DFT results

A Si atom occupying an Y lattice site in cubic yttrium sesquioxide in Ia-3 (charge +2, spin 1/2, on the Y site with 6 O at a mean 2.28 Å, about C1 symmetry, nucleus: Y with 6 O at 2.19 to 2.43 Å, 2.31 Å from the atom with the most spin) was studied in r²SCAN on HSE06 geometries (remark: the isotropic part lacks core polarization), where its ⁸⁹Y isotropic hyperfine coupling constant equals 5.13 MHz and its A_dip(⁸⁹Y) (A∥ = A_iso + 2A_dip) equals 0.22 MHz.